{"formula": "SrAgScF6", "sg": "P-31c", "xc": "HSE06", "calculated least direct gap [eV]": 5.25, "calculated band gap with spin-orbit coupling [eV]": 5.16}
{"formula": "BCo₂SiZr", "sg": "I4mm", "xc": "r2SCAN", "calculated band gap [eV]": 0.00}
{"formula": "Zr2PtAu3", "sg": "P4mm", "xc": "r2SCAN", "mean Bader basin volume (Zr) [Å³]": 12.8, "mean Bader basin volume (Pt) [Å³]": 21.3, "mean Bader basin volume (Au) [Å³]": 21.1}
{"formula": "F₁₁Mo₂Y", "sg": "Ibam", "xc": "HSE06", "calculated band gap [eV]": 2.86}